Calculations on a W atom (in F5W; bonded to 5 F, and to N of the surface) of reacted WF6 (split into F5W (on N) and F (on Si)) on amorphous Si3N4 surface bearing 4.3 F nm⁻² and 4.3 NH nm⁻² (coverage 0.86 per nm²) with r2SCAN+rVV10 (remark: one small patch, and a learned potential made the glass; the surface is metastable, as it has a lower form; other products may be lower) yield a shortest W-F bond distance of 1.84 Å, a largest bond length d(W–F) of 1.88 Å, a W(adsorbate)-N(surface) bond distance of 1.94 Å and a perpendicular height above the outermost heavy atom of the adsorbate-free substrate of 1.1 Å.